* amorphous Al2O3 with 7.2 OH groups/nm², O atom (bonded to 2 H, and to Al of the surface; donating an H bond to O) of intact adsorbed H2O, areal coverage of 0.90 per square nanometer: HSE06 ΔSCF on r²SCAN+rVV10 geometries (remark: one small patch, and a learned potential made the glass; the surface is metastable, as it has a lower form) binding energy E_b of the oxygen 1s level with respect to the vacuum level of the surface without adsorbates (calibrated to one measured line) 538.20 eV, O 1s chemical shift referenced to the substrate's own O 1s line 2.21 eV
* monoclinic HfO2(-111) hydroxylated to 2.3 bridged and 2.3 terminal OH groups/nm², surface O atom (bonded to 2 Hf, and to Ru of the adsorbate; 0.7 Å below the adsorbate-free surface's top heavy atom) beside the adsorbed product of the step O-H* + Ru(EtCp)2 → O-Ru(EtCp)* + EtCpH, areal coverage of 0.76 per square nanometer: r²SCAN ΔSCF on r²SCAN+rVV10 geometries (remark: its lab check passed, but had no case like this; the product may have lower forms) binding energy E_b of the oxygen 1s level with respect to the vacuum level of the surface without adsorbates (calibrated to one measured line) 534.78 eV, O 1s chemical shift referenced to the substrate's own O 1s line -0.42 eV, initial-state contribution to the O 1s core-level shift relative to the substrate peak -0.26 eV, final-state contribution to the O 1s core-level shift relative to the substrate peak -0.16 eV
* dehydrated amorphous SiO2 with strained, exposed Si sites and 1.4 free OH/nm², surface O atom (bonded to H and Si; donating an H bond to O; 0.8 Å below the adsorbate-free surface's top heavy atom) beside reacted MeSO3H (split into CH3O3S (on Si) and H (on O)), areal coverage of 0.69 per square nanometer: HSE06 ΔSCF on r²SCAN+rVV10 geometries (remark: its lab check passed, but had no case like this; one small patch, and a learned potential made the glass; the surface is metastable, as it has a lower form; other products may be lower) binding energy E_b of the oxygen 1s level with respect to the vacuum level of the surface without adsorbates (calibrated to one measured line) 538.11 eV, O 1s chemical shift referenced to the substrate's own O 1s line -0.05 eV